First-principles data

When the reaction O-H* + Sn(NMe2)4 → O-Sn(NMe2)3* + HNMe2 (first ligand exchange) on hydroxylated monoclinic ZrO2(-111), with 4.5 bridging OH per nm² (1.33 nm² cell) is calculated with r²SCAN+rVV10 (remark: charges from the smooth valence density), the q$_{Bader}$(reacting H) at the TS is 0.57 e, the q$_{Bader}$(reacting Sn) at the TS is 2.14 e and the q$_{Bader}$(reacting N) at the TS is -1.23 e.